Computed values

Within LAK on r2SCAN geometries, SiGe (space group F-43m) doped with Sb to 1.5×10²¹ cm⁻³ (6.25% substitution of Si) (ordered alloy supercell, periodic charge-neutral doping, pristine r2SCAN lattice constants, SOC not included) (remark: not checked against measurements) is found to have a calculated undoped host band gap of 1.112 eV.